Calculated properties

According to r2SCAN+rVV10, Al(100) slab, initially bare, with F surface coverage of 25.1 atoms per square nanometre (A = 1.27 nm² per surface cell) (remark: a rebuilt layer, which a real surface needn't reach) has a number of broken back bonds in the cell of 60.
According to transition-state theory on rev-vdW-DF2//r2SCAN+rVV10, bis(ethylcyclopentadienyl)ruthenium adsorbed on a full inhibitor layer of butylphosphonic acid (bound by BuPO3H2 → PC4H10O3* + ½ H2; 5.7 per nm²) on pristine Ru(0001) (1.57 nm² supercell, gas pressure 10 Pa) (remark: not checked against measurements; the reference layer relaxed to a lower form; with estimated vibrations) has a log10 of the equilibrium fractional coverage by the intact molecule, ignoring reactions (250 °C) of -8.4.
At the harmonic transition-state theory on rev-vdW-DF2 level, the surface reaction Al(N(CH3)2)2F(ads) → Al(N(CH3)2)F(ads) + N(CH3)2(ads) on Al3Ta(110) with Al termination (remark: this method missed its lab check on barriers) shows a log10 of the forward rate constant in s⁻¹ (200 °C) of 2.9, a log10 of the forward rate constant in s⁻¹ (300 °C) of 4.7, a log10 of the forward rate constant in s⁻¹ (400 °C) of 6.0, a log10 of the backward rate constant in s⁻¹ (300 °C, per site at unit coverages) of 7.7 and a log10 of the reaction probability per collision from the gas (300 °C) of 0.0.
At the DD-r2SCAN level, interstitial H next to interstitial O in HfZrO4 in Pc (an ordered alloy, in its lowest form at each charge) (remark: not checked against measurements) shows a transition level above valence band (-1/-3) of 4.58 eV, a pressure coefficient of the transition level's height above the valence band (-1/-3) of 6 meV/GPa and a pressure coefficient of the transition level's depth below the conduction band (-1/-3) of 8 meV/GPa.
According to transition-state theory on HSE06-D3(BJ)//r2SCAN+rVV10, the reaction O-[C3H9Si]* + Hf(MeCp)2Me(OMe) → O-Hf(MeCp)2(OMe)* + [C3H9Si]Me (Hf(MeCp)2Me(OMe) = methoxo(methyl)bis(methylcyclopentadienyl)hafnium) at a full inhibitor layer of (dimethylamino)trimethylsilane (bound by SiMe3(NMe2) + H* → SiC3H9* + C2H7N; 2.5 per nm²) on amorphous HfO2 with 6.7 OH per 100 Å² of surface (1.19 nm² supercell, gas pressure 10 Pa) (remark: not checked against measurements; a higher saddle may lie on the way; a spectator ligand has slipped on or left its metal; an unconfirmed saddle; one patch of a glass that a learned potential made; with estimated vibrations) has a log10 of the rate constant of the reaction from the adsorbed state in s⁻¹ (250 °C) of -25.0.
According to RPBE//rev-vdW-DF2, the elementary step SiI3N(CH3)2* + * → SiI2N(CH3)2* + I* on tetragonal WSi2(112) with Si termination (remark: the reactant is unbound in this method, so this means little) has an activation barrier from the adsorbed reactant of 0.26 eV.
At the rev-vdW-DF2//r2SCAN+rVV10 level, bis(ethylbenzene)molybdenum adsorbed on a full inhibitor layer of butanethiol (bound by BuSH → C4H9S* + ½ H2; 5.9 per nm²) on bare Mo(110) (1.54 nm² cell) (remark: not checked against measurements; a structure isn't fully relaxed) shows a molecular adsorption energy (negative if bound) of -0.40 eV.
According to PBEsol, the bcc W symmetric tilt GB (Σ57, rotation axis [1-10], GB plane (558)) (remark: not checked against measurements) has a work of separation of 5.66 J/m².
At the LAK on r2SCAN geometries level, an In atom (neighbours O at 2.11, 2.12, 2.14, 2.17 and 2.18 Å; nearest metal Zn at 3.13 Å; 3.02 Å from the defect) at interstitial H (charge +1; as a hydroxyl; nearest metals In at 2.5 Å, In at 2.7 Å, In at 2.7 Å, In at 2.7 Å and Zn at 2.7 Å) in amorphous In-Ga-Zn oxide (In:Ga:Zn = 2:2:1) (remark: such values missed their lab check, which had only other elements; a learned potential made the glass; includes a lasting rearrangement of the glass) shows a quadrupole coupling C_Q of ¹¹⁵In of 255 MHz and a field-gradient asymmetry η of 0.57.
According to harmonic transition-state theory on optB88-vdW//rev-vdW-DF2, the reaction CH2C(CH)C(CH2)CH2* → CH2C(CH2)C(CH)CH* + H* on Ru/Si-terminated CsCl-type RuSi(110) (remark: the same calculation in rev-vdW-DF2 missed its lab check on barriers) has a log10 of the forward rate constant in s⁻¹ (200 °C) of 6.4, a log10 of the forward rate constant in s⁻¹ (300 °C) of 7.6 and a log10 of the forward rate constant in s⁻¹ (400 °C) of 8.4.
According to r2SCAN+rVV10, a parallel-plate capacitor of wurtzite-type Al0.67Sc0.33N(0001) with both Al(111) plates grounded (10-cation-layer monodomain film, minority cations ordered in zigzag chains, sharp interfaces, fcc Al electrodes strained to the film lattice, layer index increasing in the direction of the polarization) (remark: not checked against measurements; an electrode reconstructed) has an out-of-plane polar cation-anion offset in cation plane 1 of 0.49 Å, an out-of-plane polar cation-anion offset in cation plane 2 of 0.51 Å, an out-of-plane polar cation-anion offset in cation plane 3 of 0.52 Å, an out-of-plane polar cation-anion offset in cation plane 4 of 0.51 Å, an out-of-plane polar cation-anion offset in cation plane 5 of 0.51 Å and an out-of-plane polar cation-anion offset in cation plane 6 of 0.51 Å.
At the ωB97M-V//ωB97X-D3(BJ) level, the gas-phase ion-pair formation e⁻ + SnCl3(OEt) → SnCl3⁻ + OEt⁺ (rearranged) + e⁻ (remark: not checked against measurements) shows a thermochemical threshold energy at 0 K of 5.22 eV.